Compound  Symmetry  Case  Functional  Remark  Result
bilayer of one GaSe-type InTe layer on one polar α-In2Se3-type Ga2Se3 layer  -  √3×√3 on 2×2 cells, rotated by 30°, the polar layer strained to fit, the polar layer's dipole away from GaSe-type InTe, which lies on its sixfold side  optB86b-vdW  not checked against measurements  valence band offset (GaSe-type InTe's edge minus the polar layer's) 0.346 eV; valence band edge of GaSe-type InTe relative to the vacuum below the polar layer -4.512 eV
adsorbed Ir(cyclo[CH2CHCHCHCHCH])(EtCp) on the Ir(100) slab  -  -  optB88-vdW//rev-vdW-DF2  the same calculation in rev-vdW-DF2 missed its lab check; an adsorbate's ring lies on the surface, and has nearly left its metal  reaction energy of formation from solid iridium, gaseous CH4 and gaseous H2 9.38 eV
β-Si3N4(0001) (6.0 OH/nm², 6.0 NH/nm²)  -  C atom (in C12H33N4Zr; bonded to 3 H and C; C-C 1.51 Å) of reacted Zr(NEtMe)4 (turned into C12H33N4Zr (with H from the slab, on O)), coverage 0.67 per nm²  HSE06 ΔSCF on r2SCAN+rVV10 geometries  not checked against measurements; the surface is metastable, as it has a lower form; other products may be lower  C 1s XPS binding-energy shift relative to C bonded to 3 H and C in gaseous tetrakis(ethylmethylamido)zirconium (TEMAZ) 0.57 eV
amorphous In-Ga-Zn-O (In:Ga:Zn = 2:3:1)  -  O atom (bonded to 1 In and 2 Ga; 3.59 Å from the defect) at an O vacancy with one H 2.1 Å away (charge -1; as H on metal; the missing O was bonded to 1 In and 2 Ga; the metals nearest to the vacant site are Ga at 1.6 Å, Ga at 1.6 Å, In at 2.3 Å, Ga at 3.5 Å and Ga at 3.8 Å)  HSE06 on r2SCAN geometries  such values missed their lab check; a learned potential made the glass; metals trap two of the electrons, and in HSE06 such forms are almost never as stable as charge +1  oxygen-17 quadrupolar coupling C_Q 5.02 MHz
h-BN  P63/mmc  B on N's site next to Be on B's site, at the measured lattice, charge 0, spin 1/2, about Cs symmetry, nucleus: N with 3 B at 1.49 Å and 1 Be at 1.92 Å, 3.6 Å from the atom with the most spin  HSE  -  ¹⁴N isotropic hyperfine coupling constant 2.36 MHz; ¹⁴N dipolar HFCC A_dip (A∥ = A_iso + 2A_dip) 0.55 MHz; ¹⁴N nuclear quadrupole coupling constant 0.12 MHz; asymmetry parameter η 0.38; integrated spin magnetization in the atom's Voronoi volume 0.008 electrons; local s-channel spin population (PAW-sphere projection) 0.001 electrons
bixbyite indium oxide  Ia-3  In-site Tc (TcIn), charge +3, spin 1/2, on the In site with 6 O at a mean 2.19 Å, about C2 symmetry, nucleus: In with 6 O at 2.10 to 2.34 Å, 3.4 Å from the atom with the most spin, mean of 2 alike  HSE  -  ¹¹⁵In nuclear quadrupole coupling constant 146 MHz; asymmetry parameter η 0.75; integrated spin magnetization in the atom's Voronoi volume 0.008 electrons; local s-channel spin population (PAW-sphere projection) 0.004 electrons; spin-up minus spin-down p occupation in the atom's PAW sphere 0.004 electrons; atomic d spin population ρ_d (PAW sphere) 0.001 electrons
2H-aluminum nitride  -  O–Zr defect pair (ON–ZrAl), in its lowest form at each charge  HSE  the spin is unsure; not checked against measurements  thermodynamic transition level ε(+1/0) relative to the valence band maximum at a hydrostatic volumetric strain of -1.5% 4.445 eV; thermodynamic transition level ε(+1/0) relative to the valence band maximum at a hydrostatic volumetric strain of +1.5% 4.411 eV; thermodynamic transition level ε(+1/0) relative to the valence band maximum under -2% biaxial strain in the (001) plane 4.617 eV; thermodynamic transition level ε(+1/0) relative to the valence band maximum under +2% biaxial strain in the (001) plane 4.232 eV; (+1/0) charge transition level above the VBM at -1% strain under uniaxial stress along [100], most favorable defect orientation 4.438 eV; (+1/0) charge transition level above the VBM at +1% strain under uniaxial stress along [100], most favorable defect orientation 4.380 eV
bare tetragonal SrTiO3(001), TiO2-ended  -  ordered monolayer of the amine C4H11N (R-NH2 → RNH2*, R = butyl), 3.3 molecules per nm², 1 per cell  optB88-vdW on rev-vdW-DF2 geometries  this kind of calculation missed its lab check; such changes were mostly too negative  work function change upon coating (vacuum level shift, no band bending) -2.12 eV
α-quartz SiO2  P3221  Hf on Si's site next to interstitial Cu, charge 0, spin 1/2, about C1 symmetry, nucleus: Si with 4 O at 1.59 to 1.62 Å, 4.72 Å from the atom with the most spin  r2SCAN on HSE06 geometries  this charge is never the stable one; the isotropic part lacks core polarization  isotropic HFCC of ²⁹Si -7.14 MHz; anisotropic part b of the silicon-29 hyperfine interaction (where A∥ = a + 2b) -0.35 MHz
post-reactive complex for VCl4 + Al(C2H5)3 → V(C2H5)Cl3 + Al(C2H5)2Cl (ligand exchange, gas phase)  -  doublet  ωB97X-D3(BJ)  -  S − ΣS(free reactants) at 298 K, 1 bar -191.8 J/(mol K); length of the additional V-C bond between the two reactants 2.42 Å; MBO(V–C) for the additional bond between reactants 1 and 2 0.26; length of the additional V-H bond between the two reactants 2.05 Å; MBO(V–H) for the additional bond between reactants 1 and 2 0.18; length of the additional Cl-Al bond between the two reactants 2.29 Å
amorphous Al2O3 with 7.2 OH per nm²  -  Cl atom (bonded to Mo) of intact adsorbed MoCl5, coverage 0.90 per nm²  PBEsol ΔSCF on r2SCAN+rVV10 geometries  its lab check passed, but had no case like this; one small patch, and a learned potential made the glass; the surface is metastable, as it has a lower form; less sure, as electrons probably drifted into a level that the hole pulls down  Cl 2p3/2 binding energy (referenced to the vacuum level of the adsorbate-free surface, calibrated to one measured line) 204.22 eV
SiH4* on Si-terminated NbSi2(10-12) precovered by CH3* at 7.8 nm⁻²  -  1.53 nm² cell  RPBE//rev-vdW-DF2  the same calculation in rev-vdW-DF2 missed its lab check on clean surfaces; the surface itself rearranges; the layer rearranges into a higher form than its reference, and a lower one may exist; an adsorbed state may be short-lived; may include a further rebuilding of the surface  weakening of adsorption relative to the clean surface (positive if weaker) 0.84 eV